Computed values

* polar orthorhombic (Pca21) HfO2 with Co on 6.25% of the cation sites and compensating vacancies on 3.12% of the O sites, stress-free, one quasi-random Hf30Co2O62 cell: r2SCAN (remark: not checked against measurements) average ion-clamped dielectric constant ε∞ 4.67